DFT results

At the r²SCAN+rVV10 level, the MnCa2O4(010) surface (space group Pbam, orthorhombic) (d_slab = 13.9 Å) shows an ionization potential of 4.52 eV.
According to vdW-DF2, Zr5HfP6 (space group C2/m, monoclinic) has a density of states within about 0.4 eV of the Fermi level of 0.527 states/eV per atom.
At the hybrid DFT (HSE06) level, a neutral missing Mg atom in Zn2MgS3 (space group I-4m2, tetragonal) (30 atoms per supercell) shows a calculated widest gap near the Fermi level of 2.878 eV, a calculated gap between filled and empty levels of 0.177 eV, a net spin moment of the cell of 2 μB and a largest spin moment on one atom of 0.303 μB.
According to r²SCAN+D3(BJ), BiI2Br (space group P1, triclinic) has a mean distance from I to its 2 nearest neighbours of 3.080 Å.